Calculated properties

## adsorbate-free TiN(100) paired with non-crystalline SiO2 bearing 4.1 OH per square nanometre, initial uptake of MoCl5 after the inhibitor thiophene (100 Pa; a full layer wherever it stays), precursor pressure of 10 Pa
transition-state theory on optB88-vdW//r2SCAN+rVV10 (no better than guessing on published processes) results
remark: r2SCAN+rVV10 missed its lab check on sticking probabilities; first steps on ideal surfaces, not a film's selectivity; one patch of a glass that a learned potential made; the slab has a lower form; this approach missed its lab check on selectivity; uptake on SiO2 may be too low; uptake on TiN(100) is rough
log10 of the uptake rate on TiN(100) over that on SiO2 (250 °C): 0.0
log10 of the uptake rate on TiN(100) over that on SiO2 (400 °C): 0.4
log10 of the uptake rate on TiN(100) over that on SiO2 (550 °C): 1.0